{"compound": "C on Si's site near the interface of nitrided SiO2 on 4H-SiC(11-20)", "system": "0.9 Å into the 4H-SiC from interface 2, at a site bonded to 1 C + 2 N + 1 O", "method": "r2SCAN", "remark": "one site in one model; one charge is only metastable; the same calculation in HSE06 missed its lab check", "+1/0 trap level above the valence band edge of 4H-SiC [eV]": -0.24, "0/-1 trap level above the valence band edge of 4H-SiC [eV]": 3.01, "-1/-2 trap level above the valence band edge of 4H-SiC [eV]": 3.44}